First-principles data

Calculations on a neutral missing sulfur atom in MnS (R-3m) (28 atoms per supercell) with PBEsol yield a total magnetic moment per cell of 0.000 μ_B and a maximum local spin moment of 3.942 μ_B.

Calculations on a neutral missing germanium atom (site 2 of 2) in ordered Ge0.75Si0.25O2 (C2) (24 atoms per supercell) with r2SCAN+rVV10 yield a total magnetic moment per cell of 4 μ_B and a maximum local spin moment of 0.847 μ_B.

With LDA, we obtain for a nickel-on-lithium substitution (site 3 of 3) in TaLi7O6 (R3) (Ni doping level: 7.14%) a total magnetic moment per cell of 1 μ_B and a maximum local spin moment of 0.893 μ_B.

Calculations on a neutral Si vacancy (next to 4 Si) in GeSi3 (R3m) (28-atom cell) with PBEsol (remark: doubtful) yield a total magnetic moment per cell of 0.220 μ_B and a maximum local spin moment of 0.036 μ_B.

With LDA, we obtain for Pb substituting for Al (next to 1 As and 3 Sb) in Al3BiAsSb (P3m1) (1 in 12) (remark: doubtful) a total magnetic moment per cell of 0.277 μ_B and a maximum local spin moment of 0.047 μ_B.

With PBEsol, we obtain for a neutral missing silicon atom in beta-Si3N4 (42 atoms per supercell) (remark: doubtful: the moment doesn't fit the electron count, so bands are partly filled on this k-mesh) a total magnetic moment per cell of 3.692 μ_B and a maximum local spin moment of 0.686 μ_B.

With PBEsol, we obtain for a carbon-on-nitrogen substitution (next to 5 Sc and 1 Y) in Sc2YN3 (I4/mmm) (1 in every 15 substituted) (remark: doubtful) a total magnetic moment per cell of 0.480 μ_B and a maximum local spin moment of 0.096 μ_B.

With PBEsol, we obtain for a neutral F vacancy in cubic SrF2 (Fm-3m) (24-atom cell) a total magnetic moment per cell of 1 μ_B and a maximum local spin moment of 0.029 μ_B.

Calculations on a carbon-on-nitrogen substitution (site 2 of 4) in GeSi2N4 (Cc) (C doping level: 12.5%) with PBE (remark: doubtful) yield a total magnetic moment per cell of 0.200 μ_B and a maximum local spin moment of 0.074 μ_B.

Calculations on a vanadium-on-niobium substitution in MoNbSe2Te2 (P-6m2) (V doping level: 25%) with vdW-DF yield a total magnetic moment per cell of 1.545 μ_B and a maximum local spin moment of 1.008 μ_B.

Calculations on a neutral O vacancy in KCoO2 (I-4) (32-atom cell) with PBE yield a total magnetic moment per cell of 0.070 μ_B and a maximum local spin moment of 2.214 μ_B.

Calculations on a neutral Ti vacancy in cubic SrTiO3 (Pm-3m) (35-atom cell) with PBEsol (remark: doubtful) yield a total magnetic moment per cell of 4 μ_B.

Calculations on a bismuth-on-germanium substitution (site 5 of 5) in ordered Si0.5Ge2.5N4 (Pm) (1 in every 10 substituted) with PBE (remark: doubtful) yield a total magnetic moment per cell of 0.500 μ_B and a maximum local spin moment of 0.112 μ_B.

Calculations on neutral tellurium on the molybdenum site (site 4 of 4) in ordered MoSe1.75Te0.25 (P3m1) (48 atoms per supercell) with PBE+D3(BJ) (remark: doubtful) yield a total magnetic moment per cell of 0.113 μ_B and a maximum local spin moment of 0.024 μ_B.

Calculations on Al substituting for Si in B20 CoSi (P213) (12.5% Al) with PBEsol (remark: doubtful: the moment doesn't fit the electron count, so bands are partly filled on this k-mesh) yield a total magnetic moment per cell of 0.598 μ_B and a maximum local spin moment of 0.112 μ_B.

Calculations on As substituting for S in Li3NbS4 (P-43m) (25% As) with PBEsol yield a total magnetic moment per cell of 1 μ_B and a maximum local spin moment of 0.288 μ_B.

Calculations on a germanium-on-phosphorus substitution in Al3PAs2 (P3m1) (+1.2% equibiaxial strain in (0001) ∥ cubic {111}, replacing 1 in every 4) with PBE+D3 (remark: doubtful) yield a total magnetic moment per cell of 0.005 μ_B and a maximum local spin moment of 0.001 μ_B.

Calculations on a neutral missing phosphorus atom (site 2 of 2) in ordered InP0.5As0.25Sb0.25 (R3m) (32 atoms per supercell) with PBE (remark: doubtful) yield a total magnetic moment per cell of 0.482 μ_B and a maximum local spin moment of 0.049 μ_B.

Calculations on a nickel-on-chromium substitution in CrF3 (R-3c) (1 in every 8 substituted) with r2SCAN yield a total magnetic moment per cell of 22 μ_B and a maximum local spin moment of 2.849 μ_B.

Calculations on a selenium-on-phosphorus substitution (next to 6 Ba and 3 Li) in BaLiP (P-62m) (Se doping level: 16.7%) with BLYP+D3 (remark: doubtful) yield a total magnetic moment per cell of 0.025 μ_B and a maximum local spin moment of 0.003 μ_B.

With PBEsol+D3(BJ), we obtain for N substituting for O in SrCu2O2 (I41/amd) (25% N) (remark: doubtful: the moment doesn't fit the electron count, so bands are partly filled on this k-mesh) a total magnetic moment per cell of 0.754 μ_B and a maximum local spin moment of 0.155 μ_B.

Calculations on As substituting for S (site 1 of 3) in Cd2SSe (P1) (1 in 6) with vdW-DF (remark: doubtful) yield a total magnetic moment per cell of 0.446 μ_B and a maximum local spin moment of 0.188 μ_B.

Calculations on a germanium-on-cobalt substitution in 2H delafossite CoAgO2 (1 in every 8 substituted) with PBEsol (remark: doubtful) yield a total magnetic moment per cell of 0.301 μ_B and a maximum local spin moment of 0.046 μ_B.

Calculations on a neutral missing nitrogen atom (next to 1 Ge and 2 Si) in ordered Ge0.5Si2.5N4 (I-4) (28 atoms per supercell) with AM05 yield a total magnetic moment per cell of 1 μ_B and a maximum local spin moment of 0.303 μ_B.